Simulation summary

Task: estimate the GGA-PBEsol result for the (001) surface of rock-salt PbSe in Fm-3m (18.3 Å film).
Answer: ionization energy 4.5 eV

Q: What does GGA-PBE give for a neutral missing cobalt atom in NiCoSi$_4$ in R$\bar{3}$m, #166 (calculated in a cell of 24 atoms)?
A: The average DOS within approximately ±0.4 eV of the Fermi level is 0.269 states/eV per atom.

Q: What does GGA-PBE give for the (11$\bar{2}$0) surface plane of TaSiC$_2$ in P6$_3$mc, #186 (4.8 Å thick film)?
A: The γ$_{surf}$ is 1.9 J m-2.

Task: estimate the GGA-PBEsol result for ordered ScTaAl$_{1.5}$Ga$_{0.5}$Si$_2$ in C2, #5.
Answer: computed energy gap 0.0 eV

Q: What does DFT-LDA give for P substituting for Sb in AlSb in F-43m (1 in 16)?
A: The computed largest eigenvalue gap in the neighborhood of the Fermi level is 1.134 eV and the computed HOMO-LUMO gap is 1.134 eV.
Measurements on undoped AlSb (F-43m) find a band gap of 1.65 eV (300 K).

Task: estimate the GGA-PBE result for the (110) surface plane of TiTaC$_2$ in P4/mmm, #123 (6.6 Å thick film).
Answer: average DOS within approximately ±0.2 eV of the Fermi level 0.266 states/eV per atom

Task: estimate the GGA-PBEsol result for ordered YSc$_2$Al$_{0.5}$Ga$_{0.5}$N$_4$ in Cmmm, #65.
Answer: formation energy -1.5 eV/atom

Q: What does GGA-PBEsol give for ordered TiW$_{0.5}$Mo$_{0.5}$Si$_2$ in Pmm2, #25?
A: The a is 3.049 Å, the length of lattice vector b is 8.008 Å and the unit cell dimension c is 4.691 Å.

Q: What does PET-OMat-S (machine-learned potential) give for the (100) surface plane of TaMnSi$_4$ in C2/m, #12 (7.8 Å thick film)?
A: The γ$_{surf}$ is 1.4 J m-2.

Q: What does PW91 give for a (10-10) film of Fe$_2$Ni (~10 Å slab cut parallel to {211} of the cubic parent structure, with Ru occupying the outermost Fe sites)?
A: The computed energy gap is 0.0 eV.

Q: What does PBE+D3 give for a lead-for-silver substitution in La$_2$AgCuSi$_2$ in P$\bar{6}$m2, #187 (1 out of 4)?
A: The average DOS within approximately ±0.4 eV of the Fermi level is 0.612 states/eV per atom.

Q: What does PBE+D3 give for Ba$_3$Sr$_3$PbSnO$_2$ in P$\bar{4}$m2, #115?
A: The V/N is 30 A^3/atom.

Q: What does DFT-LDA give for a manganese-for-silicon substitution (site 2 of 3) in ordered Ge$_{0.7}$Si$_{0.3}$ in R3m, #160 (11.1% Mn substitution) (remark: doubtful: the moment doesn't fit the electron count, so bands are partly filled on this k-mesh)?
A: The M$_{tot}$ per cell is 3.447 μB and the max. atomic spin moment m$_s$ is 3.768 μB.

Task: estimate the AM05 result for ordered GeS$_{0.4}$Te$_{0.6}$ in Cm, #8 (remark: doubtful: it includes the strain energy of another functional's geometry).
Answer: formation energy -0.1 eV/atom

Q: What does GGA-PBEsol give for V2MoO8 in P2 (remark: doubtful: it relaxed to a cell whose proportions differ from the given one's by over 8%)?
A: The hole eff. mass (directional harmonic avg.) is 1.902 m₀.

Task: estimate the GGA-PBEsol result for Hf3Si3N8 in R3.
Answer: a 9.133 Å and unit cell dimension c 6.667 Å

Task: estimate the RPBE result for the (100) surface of SnO2 in P42/nmc (10.8 Å film) (remark: doubtful: it includes the strain energy of another functional's geometry).
Answer: γ$_{surf}$ 0.6 J m-2

Q: What does optB88-vdW give for the (100) surface plane of AgCu$_2$Al$_3$ in C2, #5 (4.5 Å thick film)?
A: The workfunction is 4.4 eV.

Q: What does r²SCAN give for ordered Cd$_{0.2}$Zn$_{0.8}$S in R3m, #160?
A: The CBM effective mass is 0.20 m₀.

Task: estimate the GGA-PBE result for AlB2P3 in Cmc21 (remark: doubtful).
Answer: relative permittivity ε$_r$ (electronic contribution, averaged over directions) 9.902

Q: What does GGA-PBE give for a neutral missing silicon atom in Zn$_2$SiO$_4$-II (relative to the pure elements, supercell of 28 atoms) (remark: doubtful: it includes the strain energy of another functional's geometry)?
A: The formation energy is 13.5 eV.

Task: estimate the GGA-PBE result for WTiO$_4$ in P2$_1$/c, #14.
Answer: average DOS within approximately ±0.4 eV of the Fermi level 0.552 states/eV per atom

Q: What does PBE+D3(BJ) give for a sheet of As$_2$Si$_3$O$_9$ in P6$_3$/m, #176 (1-layer-thick film)?
A: The ionization energy is 6.8 eV.

Q: What does PET-MAD-S 1.6 (machine-learned potential) give for Pb6SnS7 in R-3m?
A: The Hill-averaged shear modulus G$_H$ is 27.45 GPa, the Hill Young's modulus E$_H$ is 70.78 GPa, the elastic stiffness coefficient c$_{11}$ is 91.16 GPa, the elastic stiffness coefficient c$_{12}$ is 32.05 GPa, the elastic stiffness coefficient c$_{13}$ is 44.72 GPa and the elastic stiffness coefficient c$_{33}$ is 78.00 GPa.

Q: What does GGA-PBEsol give for a vanadium-for-titanium substitution in ordered PbZr$_{0.5}$Ti$_{0.5}$O$_3$ in P4mm, #99 (1 out of 4)?
A: The M$_{tot}$ per cell is 1 μB and the max. atomic spin moment m$_s$ is 0.608 μB.

Task: estimate the GGA-PBE result for Ni substituting for Cr in CrVO3 in R32 (1 in 8).
Answer: a 4.923 Å, unit cell dimension c 14.05 Å, mean dopant-site bond length (CN = 6) 2.073 Å and relative change in volume per atom -0.084 %

Task: estimate the HSE03 result for Cl substituting for S (4-fold site) in In2V2O3S3 in C2 (11.1% Cl).
Answer: M$_{tot}$ per cell 12.17 μB and max. atomic spin moment m$_s$ 1.492 μB

Task: estimate the GGA-PBEsol result for a (110) film of FePt (roughly 8 Å in thickness, outermost Fe sites occupied by Mn).
Answer: mean nearest-neighbour distance 2.645 Å, distance between the outermost atomic planes 5.932 Å and d$_{NN}$ between a substituted site and the rest of the film 2.660 Å

Q: What does GGA-PBEsol give for the (001) surface of B20 CoSi in P213 (4.4 Å film)?
A: The workfunction is 4.7 eV.
When CoSi (P213) is measured, the work function is 4.87 eV (polycrystal).

Q: What does GGA-PBE give for a sheet of In2TaNbP4Br4 (remark: doubtful)?
A: The ionization energy is 5.9 eV.

Q: What does GGA-PBEsol give for a silver-for-cadmium substitution in CdSnP$_2$ in R3m, #160 (1 out of 7)?
A: The substitution energy E$_{sub}$ is 0.7 eV.

Q: What does GGA-PBEsol give for a cobalt-for-nickel substitution in Fe$_2$PdNi in P4/mmm, #123 (12.5% Co substitution)?
A: The average DOS within approximately ±0.4 eV of the Fermi level is 0.802 states/eV per atom, the spin polarization around the Fermi energy is -42.39 %, the M$_{tot}$ per cell is 52.18 μB and the max. atomic spin moment m$_s$ is 2.736 μB.